formula	symmetry	method	volume per atom [Å³/atom]
BTe	R3m	LDA	20.0